First-principles data

[r2SCAN meta-GGA] Ti2S (titanium sulfide) (Pnma, #62): mean Bader basin volume V_Bader of Ti = 12.1 Å³, mean Bader basin volume V_Bader of S = 18.7 Å³
[r2SCAN meta-GGA] La-Rh-Pt compound La7Rh4Pt (Cm, #8): calculated Eg = 0.0 eV